Computed values

[PET-OMAD-S (machine-learned potential)] Rb3SbSe4 (I-43m): volume per atom = 34.7 Å3/atom
[DFT-HSE06] LaPtSi₃ (Fmm2, No. 42): volume per atom = 18.2 Å3/atom
[mBEEF] Ta₂Ru₃Al (P4/mmm, No. 123): volume per atom = 14.6 Å3/atom
[SOGGA] KNa2CuO2 (I4/mmm): volume per atom = 16.2 Å3/atom